Calculated properties

HSE06 (relaxed in HSE06) + transition-state theory with r²SCAN prefactors gives interstitial H in amorphous In-Sn-Zn oxide (In:Sn:Zn = 1:1:1) (mean over sites) (remark: a learned potential made the glass; not checked against measurements; leaves out hops that are too fast for the theory, which lowers the mean) a log10 of the lowest-barrier hop's rate per second (charge +1, the proton moves to another O, at 100 °C) of 4.2, a log10 of the lowest-barrier hop's rate per second (charge +1, the proton moves to another O, at 250 °C) of 6.8 and a log10 of the lowest-barrier hop's rate per second (charge +1, the proton moves to another O, at 400 °C) of 8.2.

HISS + transition-state theory with r²SCAN prefactors gives interstitial H in amorphous In-Y oxide (In:Y = 5:1) (mean over sites) (remark: a learned potential made the glass; not checked against measurements; only 4 of 12 sites gave a value; a larger cell would probably lower r2SCAN's barrier at some sites) a log10 of the lowest-barrier hop's rate per second (charge -1, from H on metal to a hydroxyl, at 100 °C) of -2.1, a log10 of the lowest-barrier hop's rate per second (charge -1, from H on metal to a hydroxyl, at 250 °C) of 2.3 and a log10 of the lowest-barrier hop's rate per second (charge -1, from H on metal to a hydroxyl, at 400 °C) of 4.8.

DD-PBE0 + transition-state theory with r²SCAN prefactors predicts that oxygen vacancy in amorphous Ga–Sn–O (Ga:Sn = 1:1) (mean over sites) (remark: a learned potential made the glass; not checked against measurements; in r2SCAN it would probably ionise first at most sites; a larger cell would probably lower r2SCAN's barrier at most sites) has a log10 of the lowest-barrier hop's rate per second (charge 0, the vacancy moves, at 100 °C) of -9.1, a log10 of the lowest-barrier hop's rate per second (charge 0, the vacancy moves, at 250 °C) of -2.5 and a log10 of the lowest-barrier hop's rate per second (charge 0, the vacancy moves, at 400 °C) of 1.2.

HISS + transition-state theory with r²SCAN prefactors gives an O vacancy holding one H in amorphous In-Sc oxide (In:Sc = 5:1) (mean over sites) (remark: a learned potential made the glass; not checked against measurements; in r2SCAN it would probably ionise first at some sites) a log10 of the lowest-barrier hop's rate per second (charge +1, from H on metal to a hydroxyl, at 100 °C) of -8.0, a log10 of the lowest-barrier hop's rate per second (charge +1, from H on metal to a hydroxyl, at 250 °C) of -2.0 and a log10 of the lowest-barrier hop's rate per second (charge +1, from H on metal to a hydroxyl, at 400 °C) of 1.5.

HSE06 (relaxed in HSE06) + transition-state theory with r²SCAN prefactors predicts that interstitial F in amorphous In-Zn oxide (In:Zn = 1:1) (mean over sites) (remark: a learned potential made the glass; not checked against measurements; a lower hop is often missed; one hop doesn't show how mobile it is; leaves out hops that are too fast for the theory, which lowers the mean) has a log10 of the lowest-barrier hop's rate per second (charge -1, F moves to another place, at 100 °C) of -1.5, a log10 of the lowest-barrier hop's rate per second (charge -1, F moves to another place, at 250 °C) of 2.5 and a log10 of the lowest-barrier hop's rate per second (charge -1, F moves to another place, at 400 °C) of 4.7.

r²SCAN + transition-state theory gives an O vacancy that has trapped two H in amorphous In–Ga–Zn oxide of composition In:Ga:Zn = 1:1:4 (mean over sites) (remark: a learned potential made the glass; not checked against measurements) a log10 of the lowest-barrier hop's rate per second (charge 0, from two H on metals to one H on metal and a hydroxyl, at 100 °C) of -4.9, a log10 of the lowest-barrier hop's rate per second (charge 0, from two H on metals to one H on metal and a hydroxyl, at 250 °C) of 0.1 and a log10 of the lowest-barrier hop's rate per second (charge 0, from two H on metals to one H on metal and a hydroxyl, at 400 °C) of 3.0.

HSE06 + transition-state theory with r²SCAN prefactors gives interstitial fluorine in amorphous InGaZnO4 quenched at 3 K/ps (mean over sites) (remark: a learned potential made the glass; not checked against measurements; a lower hop is often missed; one hop doesn't show how mobile it is) a log10 of the lowest-barrier hop's rate per second (charge -1, F moves to another place, at 100 °C) of 0.0, a log10 of the lowest-barrier hop's rate per second (charge -1, F moves to another place, at 250 °C) of 3.7 and a log10 of the lowest-barrier hop's rate per second (charge -1, F moves to another place, at 400 °C) of 5.8.

r²SCAN + transition-state theory gives the V_O+H complex in a-InHfO with In:Hf = 5:1 (mean over sites) (remark: a learned potential made the glass; not checked against measurements; in r2SCAN it would probably ionise first at some sites) a log10 of the lowest-barrier hop's rate per second (charge +1, H moves among the metals, at 100 °C) of -3.6, a log10 of the lowest-barrier hop's rate per second (charge +1, H moves among the metals, at 250 °C) of 1.0 and a log10 of the lowest-barrier hop's rate per second (charge +1, H moves among the metals, at 400 °C) of 3.6.

HSE06 + transition-state theory with r²SCAN prefactors predicts that (H2)_i in a-GaZnO (Ga:Zn = 5:1) (mean over sites beside voids) (remark: a learned potential made the glass; not checked against measurements) has a log10 of the lowest-barrier hop's rate per second (charge 0, from H2 to one H on metal and a hydroxyl, at 100 °C) of 0.5.

HISS + transition-state theory with r²SCAN prefactors predicts that Cl on O's site in amorphous In-Ga oxide (In:Ga = 1:1) (mean over sites) (remark: a learned potential made the glass; not checked against measurements; a lower hop is often missed; one hop doesn't show how mobile it is) has a log10 of the lowest-barrier hop's rate per second (charge +1, Cl moves to another place, at 100 °C) of -15.8, a log10 of the lowest-barrier hop's rate per second (charge +1, Cl moves to another place, at 250 °C) of -7.6 and a log10 of the lowest-barrier hop's rate per second (charge +1, Cl moves to another place, at 400 °C) of -3.0.

HSE06 (relaxed in HSE06) + transition-state theory with r²SCAN prefactors gives V_O defect in amorphous In-Mg-Zn oxide, In/Mg/Zn = 3/1/2 (mean over sites) (remark: a learned potential made the glass; not checked against measurements) a log10 of the lowest-barrier hop's rate per second (charge +2, the vacancy moves, at 100 °C) of 2.8, a log10 of the lowest-barrier hop's rate per second (charge +2, the vacancy moves, at 250 °C) of 5.7 and a log10 of the lowest-barrier hop's rate per second (charge +2, the vacancy moves, at 400 °C) of 7.4.

HSE06 (relaxed in HSE06) + transition-state theory with r²SCAN prefactors predicts that F interstitial in amorphous In-Zn-O (In:Zn = 1:3) (mean over sites) (remark: a learned potential made the glass; not checked against measurements; a lower hop is often missed; one hop doesn't show how mobile it is) has a log10 of the lowest-barrier hop's rate per second (charge -1, F moves to another place, at 100 °C) of 1.9, a log10 of the lowest-barrier hop's rate per second (charge -1, F moves to another place, at 250 °C) of 5.0 and a log10 of the lowest-barrier hop's rate per second (charge -1, F moves to another place, at 400 °C) of 6.8.